DFT results

When a defect pair of P replacing S and a vacancy on the S sublattice (P_S–V_S) in molybdenite (MoS2) in P6_3/mmc, #194 is calculated with r²SCAN, the pairing energy ((P_S–V_S)′ formed from P_S′ + V_S^{×}, > 0 is attractive) is 0.05 eV.

We ran HSE06 on Se replacing S (Se_S) in 2H-WS2 (remark: shallow levels aren't counted) and found that its most favorable charge state for all EF from VBM to CBM is 0 e.